Calculated properties

C2 Ti3 Zn1 (P6$_3$/mmc), compare: mixture by BEEF-vdW against the same mixture relaxed again -> ΔE vs. competing-phase mixture (BEEF-vdW) 6 meV atom⁻¹
Nb2CS MAX phase (P63/mmc), compare: mixture by BEEF-vdW against the same mixture relaxed again -> ΔE vs. competing-phase mixture (BEEF-vdW) 18 meV atom⁻¹